Q: What does BEEF-vdW, on RPBE's structures give for the (001) surface plane of CrNi2B4 (Immm)?
A: The adsorption energy of H by BEEF-vdW is -0.01 eV.

Task: estimate the the study of doping limits (r2SCAN, against HSE06's band edges) result for zinc dioxide (ZnO2) (Pa-3).
Answer: n-type doping limit below the conduction-band bottom 2.48 eV and p-type doping limit above the valence-band top -0.65 eV

Task: estimate the r²SCAN result for FeIr (Pm-3m).
Answer: volume 13.4 Å³ per atom

Q: What does an optimally tuned hybrid (PBE-based) give for LiGaSe2 (Pna21)?
A: The tuned share of exact exchange at short range is 36.4 % and the spread of the Wannier function that it's tuned on is 2.36 Å².

Q: What does r2SCAN+D4 give for Bi2O2(TeO3) (Aem2)?
A: The density is 7.90 g/cm³ and the energy above competing phases is -18 meV/atom.
As measured, it has a density of 7.78 g/cm³ (smirnite, specific gravity).

Q: What does HSE give for Mg2ZnTe3 (Cc)?
A: The computed least direct gap is 2.93 eV and the computed band gap with spin-orbit coupling is 2.64 eV.

Q: What does r²SCAN give for V at infinite dilution in Zr3Ru4Ga (P4/mmm)?
A: The heat of solution of V is -0.34 eV, the heat of solution of V at saturation is 0.97 eV and the change of volume by one atom of V is -7.6 Å³.

Task: estimate the r²SCAN result for the sulfur interstitial (S_i) in Zr4InN2 (Cmcm) (remark: with the framework broken).
Answer: binding energy of one added S atom -0.74 eV

Q: What does HSEsol give for La11Au12SnBi16 (P-4)?
A: The net magnetic moment is 0.00 μB per atom.

Q: What does r²SCAN give for Ti3Ge (I-4)?
A: The computed band gap is 0.00 eV.

Q: What does r²SCAN give for the (11-1) surface plane of Sc2O2(SO3) (P21/c)?
A: The surface energy is 0.76 J/m².

Q: What does GGA-PBEsol give for CaNi5Si3 (Pnma)?
A: The formation energy is -0.66 eV per atom.

Q: What does r²SCAN give for the (110) surface plane of quadruple perovskite YCu3Fe4O12 (Im-3)?
A: The adsorption energy of O by r2SCAN is 2.74 eV, the adsorption energy of OOH by r2SCAN is 3.26 eV and the adsorption energy of O less that of OOH by r2SCAN is -0.52 eV.

Q: What does r²SCAN give for CeMnGe (P4/nmm)?
A: The formation energy is -0.65 eV per atom.

Task: estimate the vdW-DF-cx result for lead disulfide (PbS2) (P63mc).
Answer: volume 23.2 Å³ per atom

Q: What does r2SCAN+U give for Ti2VO5 (Cmcm) (remark: the magnetic order is undecided)?
A: The largest atomic moment is 1.78 μB and the lead of parallel spins over the best other order is 4 meV per magnetic atom.